bilayer with MgAl2S4 on top of Bi2Te2S; HSE06 with a spin-orbit shift; computed band gap Eg of the bottom layer: 0.576 eV; computed band gap Eg of the top layer: 3.018 eV
Ta5Nb4Au2 [P-1]; r²SCAN; electric field gradient Vzz at Au: 7.98 ×10²¹ V/m²; EFG asymmetry parameter η at the Au site: 0.37; Au quadrupolar coupling constant CQ (absolute value): 105 MHz; highest nuclear quadrupole resonance frequency of gold: 53.9 MHz
Ba3Ga2Sr2 [No. 12]; r²SCAN; electric field gradient Vzz at Sr: 3.14 ×10²¹ V/m²; EFG asymmetry parameter η at the Sr site: 0.14; Sr quadrupolar coupling constant CQ (absolute value): 23.2 MHz; highest nuclear quadrupole resonance frequency of strontium: 3.86 MHz; electric field gradient Vzz at Ga: 7.20 ×10²¹ V/m²; EFG asymmetry parameter η at the Ga site: 0.66
CuGeSe7Y3 [No. 173]; r2SCAN+SOC; electrical conductivity per relaxation time σ/τ of the undoped material at 600 K: 6.1e-06 ×10¹⁸ per Ω m s
BiCa2O6Zr [No. 146]; HSE; computed direct gap Eg^dir: 1.18 eV; computed SOC-corrected band gap: 1.04 eV
Au2Ir2La5 [No. 64]; r²SCAN; Au quadrupolar coupling constant CQ (absolute value): 75.6 MHz; highest nuclear quadrupole resonance frequency of gold: 40.5 MHz
Ir2Mg3Y4 [No. 10], Mössbauer signal from 193Ir nuclei; r²SCAN; electric quadrupole splitting at the iridium nucleus: 3.85 mm/s; electric field gradient Vzz at Ir: 23.6 ×10²¹ V/m²; EFG asymmetry parameter η at the Ir site: 0.59
pyrochlore La2Hf2O7 [Fd-3m], interstitial Hf, in the growth that favours it most; r2SCAN with HSE06 band edges (remark: further charges may be stable); defect formation energy of the +1 charge state for EF at the valence band edge: 0.55 eV
ZnInGaO4 [Cmcm], Mg on In's site, in the growth that favours it most; r2SCAN with HSE06 band edges (remark: further charges may be stable); defect formation energy of the 0 charge state for EF at the valence band edge: 1.38 eV
AgAuSe4 [No. 13]; r²SCAN; electric field gradient Vzz at Au: 24.3 ×10²¹ V/m²; EFG asymmetry parameter η at the Au site: 0.23; Au quadrupolar coupling constant CQ (absolute value): 322 MHz; highest nuclear quadrupole resonance frequency of gold: 162 MHz
fluorite-type gadolinium dihydride; GGA-PBEsol; plasma energy ħω_p per spin: 2.4 eV; per-spin electronic density of states D(EF): 0.15 per eV per atom; λe-ph (spin-up and spin-down carriers, each): 0.23; electron–phonon transport coupling constant λtr for carriers of either spin: 0.27
FeAl2Se3S [P1]; r²SCAN; per-axis rms displacement of Fe atoms from equilibrium at 0 K: 0.050 Å; per-axis rms displacement of Al atoms from equilibrium at 0 K: 0.053 Å; per-axis rms displacement of Se atoms from equilibrium at 0 K: 0.045 Å; per-axis rms displacement of S atoms from equilibrium at 0 K: 0.054 Å
orthorhombic Ca2Ga2O5(010) covered by orthorhombic Pd3S(001); r2SCAN+rVV10; interface dipole Δ: 0.25 eV
Sr2CaSe3 [P-3m1], holes; r2SCAN+SOC; maximum PF/τ at 900 K: 27 ×10¹⁰ W/(m K² s)
P3Rb2 [No. 69]; HSE06+SOC; Seebeck coefficient at zero doping and T = 600 K: -27 μV K⁻¹; Seebeck coefficient at zero doping and T = 900 K: 64 μV K⁻¹
Bi2CuO6Sb [No. 14], silicon on the antimony site (Si_Sb), in the growth regime where the defect forms most readily; r2SCAN with HSE06 band edges (remark: further charges may be stable); defect formation energy of the 0 charge state for EF at the valence band edge: 1.62 eV
NaCr2MoF8 [C2/m]; r2SCAN+SOC; Cr orbital magnetic moment (spin quantization axis along [3 0 −2]): -0.033 μ_B; Mo orbital magnetic moment (spin quantization axis along [3 0 −2]): -0.068 μ_B; μ_orb of Cr (spins ∥ b): -0.014 μ_B
CuZn2AlS4 [I-42m], neutral Zn vacancy, Zn-rich; r²SCAN (remark: ends as Cu on Zn's site beside a vacancy of Cu); E_form: 2.46 eV
Ca2LaNbO6 [No. 7], tungsten on the niobium site (W_Nb); r2SCAN with HSE06 band edges; (1+/0) defect level above the top of the valence band: 4.08 eV; (1+/0) defect level below the bottom of the conduction band: 1.02 eV; (0/1-) defect level above the top of the valence band: 4.51 eV; (0/1-) defect level below the bottom of the conduction band: 0.59 eV
c-silicon, interstitial iron (Fe_i); HSE; ZPL energy for hole capture by the 0 charge state: 0.76 eV; Franck–Condon shift for hole capture at charge 0: 0.10 eV; mean phonon energy of the q → q + 1 hole-capture transition with q = 0: 40 meV; free-to-bound emission peak (radiative hole capture, initial q = 0): 0.66 eV; 300 K emission peak width (FWHM) for capture of a VBM hole by the 0 charge state: 0.19 eV
α-Zr(HPO4)2·H2O, vacancy on the hydrogen sublattice (V_H), Wyck. 4e, frac. coords [0.31, 0.72, 0.83]; HSE (remark: further charges may be stable; The perfect crystal gains by a distortion that a defect or a carrier set off in another calculation, so it is probably unstable at 0 K, and these numbers are for the undistorted form); (1+/1-) defect level above the top of the valence band: 1.61 eV; (1+/1-) defect level below the bottom of the conduction band: 5.22 eV
CuGaSe3Zn [No. 8]; GW (G0W0@r2SCAN); computed direct gap Eg^dir: 1.27 eV; computed SOC-corrected band gap: 1.26 eV; computed direct gap Eg,dir with spin-orbit coupling included: 1.26 eV
CoFeRh2Ta2Zn2 [No. 115]; r2SCAN+SOC; orbital contribution to the Fe magnetic moment with spins oriented along the c axis: 0.050 μ_B; Fe orbital magnetic moment (spin quantization axis along a): 0.039 μ_B
AgCaIrY [No. 99]; r²SCAN; electric field gradient Vzz at Ir: 4.17 ×10²¹ V/m²; EFG asymmetry parameter η at the Ir site: 0.00; Ir quadrupolar coupling constant CQ (absolute value): 82.2 MHz; highest nuclear quadrupole resonance frequency of iridium: 41.1 MHz